First-principles data

interstitial H near the interface of SiO2 on Si(001) under 1.5% biaxial tension, 8.2 Å into the Si from interface 1, bonded to 2 Si at charge +1, bonded to 1 Si at charge -1 | HISS (remark: one site in one model; the same calculation in HSE06 missed its lab check) | effective U for charge state 0: -0.01 eV
Al (Fm$\bar{3}$m, No. 225), iron on the aluminum sublattice at the γ$_{us}$ configuration for (111) slip by 1/6[11$\bar{2}$] | r²SCAN | distance between iron and its closest atom, for Fe on the site nearest the fault plane: 2.69 angstrom | d$_{NN}$(Fe) far from the fault: 2.742 angstrom | relaxation volume Ω$_{rel}$ in the bulk-like region distant from the fault: -7.3 Å^3